Computed values

At the r²SCAN level, neutral V_Y in monoclinic BiYLi₂Te₄ in P2/m, No. 10 (32-atom cell, chemical potentials of the pure elements) shows a formation energy of 6.95 eV.
At the HSE06 level, a neutral C interstitial in ScHf3Zn8 in P3m1 (36-atom cell, from the pure elements) (remark: doubtful: it includes the strain energy of another functional's geometry) shows a formation energy of 1.09 eV.
At the PBEsol level, neutral V_Sb (4-fold site) in tetragonal SnPd₄Sr₂Sb₃ in P4̄m2, No. 115 (30-atom cell, chemical potentials of the pure elements) shows a formation energy of 1.89 eV.
According to SevenNet-0 (machine-learned potential), a neutral Sr interstitial in Sr2MgAu3Al4 in P-4m2 (30-atom cell, from the pure elements) has a formation energy of 2.43 eV.
According to optB88-vdW, neutral V_K in orthorhombic PdKH in Cmcm, No. 63 (36-atom cell, chemical potentials of the pure elements) (remark: doubtful: it includes the strain energy of another functional's geometry) has a formation energy of 2.67 eV.
According to r²SCAN, neutral V_O (1-fold site) in trigonal W₂InScO₈ in P3̄m1, No. 164 (36-atom cell, chemical potentials of the pure elements) has a formation energy of 4.94 eV.
At the PBEsol level, neutral Pt_Cu (site 1 of 3) in triclinic Cu₃Pt₅ in P1, No. 1 (supercell size: 24 atoms, chemical potential limit: Cu-rich) shows a formation energy of 0.42 eV.
According to PET-OMat-S (machine-learned potential), neutral V_N (next to 3 Ga, 1 In and 2 Sc) in monoclinic Ga₂InScN₄ in C2/m, No. 12 (32-atom cell, chemical potentials of the pure elements) has a formation energy of 2.06 eV.